DFT results

When inverse perovskite Ba3OPb is calculated with DFT-r2SCAN, the vL (polycrystal) is 3.429 km/s, the polycrystalline shear wave velocity is 2.063 km/s and the Debye temperature from elastic wave velocities is 211.6 K.
When cubic nickel digermanide (NiGe2) [Fm-3m, no. 225] is calculated with MACE-MPA-0 (machine-learned potential), the vL (polycrystal) is 4.781 km/s, the polycrystalline shear wave velocity is 2.233 km/s and the Debye temperature from elastic wave velocities is 296.2 K.
When tetragonal IrMn2PtSn2 [P-4m2, no. 115] is calculated with DFT-HSE06, the vL (polycrystal) is 3.906 km/s, the polycrystalline shear wave velocity is 1.704 km/s and the Debye temperature from elastic wave velocities is 210.9 K.
We ran DFT-PBEsol on orthorhombic CoNi2Pt3 [Cmmm, no. 65] and found that its vL (polycrystal) is 4.977 km/s, its polycrystalline shear wave velocity is 2.642 km/s and its Debye temperature from elastic wave velocities is 375.0 K.
When orthorhombic PbRuSn [Ima2, no. 46] is calculated with DFT-PBEsol, the vL (polycrystal) is 4.096 km/s, the polycrystalline shear wave velocity is 2.209 km/s and the Debye temperature from elastic wave velocities is 269.3 K.
We ran PET-MAD-S 1.6 (machine-learned potential) on Ra2CaWO6 [Fm-3m] and found that its vL (polycrystal) is 4.500 km/s, its polycrystalline shear wave velocity is 2.620 km/s and its Debye temperature from elastic wave velocities is 345.4 K.
When orthorhombic AlAs2B2P [Imm2, no. 44] is calculated with DFT-PBEsol, the vL (polycrystal) is 7.457 km/s, the polycrystalline shear wave velocity is 4.506 km/s and the Debye temperature from elastic wave velocities is 593.4 K.
When cubic CSnTi3 [Pm-3m, no. 221] is calculated with MACE-MPA-0 (machine-learned potential), the vL (polycrystal) is 6.134 km/s, the polycrystalline shear wave velocity is 3.391 km/s and the Debye temperature from elastic wave velocities is 456.1 K.
When tetragonal AgCu2Hf2Pd [I4/mmm, no. 139] is calculated with DFT-r2SCAN, the vL (polycrystal) is 4.377 km/s, the polycrystalline shear wave velocity is 2.182 km/s and the Debye temperature from elastic wave velocities is 287.8 K.
We ran DFT-PBEsol on triclinic ordered CuAlSeTe0.5S0.5 [P1, no. 1] and found that its vL (polycrystal) is 4.827 km/s, its polycrystalline shear wave velocity is 2.478 km/s and its Debye temperature from elastic wave velocities is 296.1 K.
We ran MACE-MPA-0 (machine-learned potential) on ZrNiBi [F-43m] and found that its vL (polycrystal) is 4.333 km/s, its polycrystalline shear wave velocity is 2.240 km/s and its Debye temperature from elastic wave velocities is 273.0 K.
We ran DFT-PBEsol on monoclinic AgCo3Cu2 [Pm, no. 6] and found that its vL (polycrystal) is 5.323 km/s, its polycrystalline shear wave velocity is 2.725 km/s and its Debye temperature from elastic wave velocities is 398.6 K.
When monoclinic ordered In0.2Al0.8As0.6Sb0.4 [Cm, no. 8] is calculated with DFT-PBEsol, the vL (polycrystal) is 4.854 km/s, the polycrystalline shear wave velocity is 2.704 km/s and the Debye temperature from elastic wave velocities is 302.0 K.
When triclinic Ir2MnNi6 [P-1, no. 2] is calculated with DFT-PBEsol (remark: not the ground state), the vL (polycrystal) is 5.572 km/s, the polycrystalline shear wave velocity is 2.971 km/s and the Debye temperature from elastic wave velocities is 439.0 K.
We ran DFT-r2SCAN on orthorhombic Al4CoNiPt4 [Amm2, no. 38] and found that its vL (polycrystal) is 4.987 km/s, its polycrystalline shear wave velocity is 2.549 km/s and its Debye temperature from elastic wave velocities is 355.3 K.
When monoclinic Fe3Pt4Ti2 [C2/m, no. 12] is calculated with DFT-r2SCAN, the vL (polycrystal) is 4.807 km/s, the polycrystalline shear wave velocity is 2.442 km/s and the Debye temperature from elastic wave velocities is 335.6 K.